Simulation summary

Co4 Fe1 Pt1 in P6/mmm by PBEsol+DMFT -> largest lasting moment of a d shell in the paramagnet 2.286 μB, largest instantaneous moment of a d shell 2.635 μB
Cu4Zr2Te5S in Cm by SCAN+rVV10 (remark: doubtful: it includes the strain energy of another functional's geometry) -> energy of formation -0.65 eV per atom
Au1 In1 S2 in P4$_2$/m by DFT-r2SCAN (remark: doubtful: it relaxed to a cell whose proportions differ from the given one's by over 8%) -> mean electron mass 0.95 electron masses
C4 Nb1 Sc1 Zr2 in Imma by DFT-PBEsol -> density of states within about 0.4 eV of the Fermi level 0.186 states/eV per atom, highest zone-centre vibration of the computed cell 706.2 cm⁻¹, energy relative to the P2/m order 16.56 meV/atom